DFT results

C, sheet, +1.6% biaxial strain in its plane by PET-OMat-S (machine-learned potential) (remark: without LO-TO splitting) => top zone-centre optical mode 1460 cm-1
Cu2Sc (I4/mmm), (001)-plane biaxial strain: +1.6% by PET-MAD-S 1.6 (machine-learned potential) (remark: without LO-TO splitting) => top zone-centre optical mode 256 cm-1
CrHfN2 (P4/mmm) by MACE-MPA-0 (machine-learned potential) (remark: without LO-TO splitting) => top zone-centre optical mode 474 cm-1
CrCoTa (P3m1) by MACE-MPA-0 (machine-learned potential) (remark: without LO-TO splitting) => top zone-centre optical mode 204 cm-1